- Ge (germanium), O interstitial defect complexed with substitutional N, at the measured lattice, charge 0, spin 1/2, about C1 symmetry, nucleus: Ge with 4 Ge at 2.45 Å, 4.03 Å from the atom with the most spin, the lower in isotropic coupling's size of 2 such: r²SCAN on HSE06 geometries (remark: rough, as it's sensitive to the k-mesh; the isotropic part lacks core polarization) a_iso(⁷³Ge) -11.8 MHz, anisotropic ⁷³Ge hyperfine coupling constant b (A∥ = a + 2b) -2.18 MHz
- tetragonal germanium oxide, Hg substituting for Ge, charge -1, spin 1/2, about D2h symmetry, nucleus: Ge with 6 O at 1.85 to 1.90 Å, 3.45 Å from the atom with the most spin, mean of 4 alike: DD-PBE0 on HSE06 geometries (remark: the isotropic part lacks core polarization) a_iso(⁷³Ge) 1.94 MHz, anisotropic ⁷³Ge hyperfine coupling constant b (A∥ = a + 2b) -0.15 MHz